DFT-r2SCAN gives He migration by the interstitial mechanism in TiSi (space group Pnma) (at the highest saddle for diffusion along [010], He next to 2 Ti and 2 Si) a He Bader charge of -0.16 e and a helium atomic volume V from Bader partitioning of 4.1 Å³.